First-principles data

formula	case	method	remark	¹³C Fermi contact term a [MHz]	¹³C anisotropic hyperfine parameter b (A∥ = a + 2b) [MHz]	spin-up minus spin-down electron count in the atom's Voronoi cell [electrons]
4H-silicon carbide	complex formed by B at the Si position and Be at the Si position (BSi–BeSi), 4H polytype, charge 0, spin 1/2, on the hexagonal site of Si and the hexagonal site of Si, about C1 symmetry, nucleus: C with 1 Be at 1.82 Å and 3 Si at 1.86 to 1.87 Å, with the most spin	DD-PBE0 on HSE06 geometries	the cell is far too small for this state	7.25	8.56	0.081